Within DFT (r2SCAN), Al2SbSc5 (No. 140) is found to have a calculated fundamental gap including spin–orbit effects of 0.00 eV. Within DFT (r2SCAN), O6Pb2PtSr (No. 14) is found to have an electric field gradient (EFG) Vzz at strontium nuclei of -11.4 ×10²¹ V/m², a η of the EFG at Sr of 0.42, an abs(CQ) for Sr of 84.1 MHz, a highest-frequency Sr NQR line of 13.8 MHz, an electric field gradient (EFG) Vzz at lead nuclei of -7.82 ×10²¹ V/m² and a η of the EFG at Pb of 0.96. AuCa2Te (No. 63) was studied in r2SCAN+rVV10, where its Bader partial charge averaged over Ca sites equals 1.44 e, its Bader partial charge averaged over Au sites equals -1.39 e and its Bader partial charge averaged over Te sites equals -1.49 e. VW2Se4S2 (P3m1) was studied in r2SCAN+rVV10, where its average volume of vanadium atoms by Bader partitioning equals 9.2 Å³, its average volume of tungsten atoms by Bader partitioning equals 14.0 Å³, its average volume of selenium atoms by Bader partitioning equals 24.0 Å³ and its average volume of sulfur atoms by Bader partitioning equals 24.5 Å³.